Computed values

We ran PBE+U on VGa₃O₆ [R3, #146] and found that its maximum site-projected spin moment is 1.890 μB.
We ran AM05 on KLaNBr [R3m, #160] and found that its E_f is -1.46 eV/atom.
When CaMnAsBr [Pmm2, #25] is calculated with PET-OMat-S (machine-learned potential) (remark: not the ground state), the lowest optical phonon frequency at Γ (imaginary shown as negative) is 21.37 cm^-1.
When TiMoN₂ [Cc, #9] is calculated with DFT-r2SCAN (remark: doubtful: it includes the strain energy of another functional's geometry), the E_f is -1.14 eV/atom.
We ran RPBE on VTa₂NbS₈ [Pmmm, #47] (ε_biax = -3% in the (001) plane, all other strains zero) and found that its net spin moment is 0.08 μB/atom.
When a sheet of MoSeTe (+1.2% biaxial strain in its plane) is calculated with DFT-PBE (remark: doubtful), the electron affinity is 4.38 eV.
When Sn₂SSe [Amm2, #38] is calculated with rev-vdW-DF2, the direction-averaged hole mass mh (harmonic mean) is 0.095 mₑ.
When Bi₈Te₉ [R-3m, #166] (+2% biaxial strain parallel to (0001)) is calculated with GFN1-xTB (tight binding), the strain energy is 3.635 meV atom⁻¹ and the mean biaxial stress (tension positive) is 0.959 GPa.
We ran HSE03 on FeOCl [P2/c, #13] (uniaxial strain ε = -1.5% along [100]) and found that its theoretical bandgap energy is 2.67 eV. Experiment gives unstrained FeOCl (Pmmn) a band gap of 1.9 eV.
We ran DFT-PBE on AgCo2 [P-3m1] and found that its D_calc is 9.379 g/cc, its avg. NN distance rNN is 2.487 Å, its cell length a is 2.658 Å, its lattice constant c is 6.533 Å and its average distance from the Ag site to its 12 nearest neighbors is 2.729 Å.
We ran PET-OMat-S (machine-learned potential) on Pt2Co2GeSi3 [Pm] and found that its polycrystalline shear modulus in the Voigt-Reuss-Hill approximation is 73.90 GPa and its VRH Young's modulus is 193.8 GPa.
When GeSi₂O₆ [C222, #21] (-1.6% biaxial strain parallel to (010)) is calculated with PBEsol+D3(BJ) (remark: doubtful), the direction-averaged hole mass mh (harmonic mean) is 2.931 mₑ.